[DD-PBE0 on HSE06 geometries] m-zirconium(IV) oxide, substitutional C impurity at the O site paired with a substitutional F impurity at the O site, charge 0, spin 1/2, on the O site with 4 Zr at a mean 2.21 Å and the O site with 3 Zr at a mean 2.09 Å, about C1 symmetry, nucleus: Zr with 5 O at 2.09 to 2.17 Å, 1 F at 2.22 Å and 1 C at 2.24 Å, 2.24 Å from the atom with the most spin (remark: this charge is never the stable one; the isotropic part lacks core polarization): ⁹¹Zr anisotropic hyperfine coupling constant b (A∥ = a + 2b) = -12.5 MHz
[DFT-HSE06] ordered Hf0.5Zr0.5O2 in Pc, no. 7, substitutional W impurity at the Hf site, polar orthorhombic phase, Hf and Zr in alternate (001) planes, charge -2, spin 1, about C1 symmetry, nucleus: Zr with 7 O at 2.06 to 2.33 Å and 1 W at 2.87 Å, 2.87 Å from the atom with the most spin (remark: hardly checked against measurements for such a metal; this charge is never the stable one; the isotropic part lacks core polarization): ⁹¹Zr anisotropic hyperfine coupling constant b (A∥ = a + 2b) = 1.99 MHz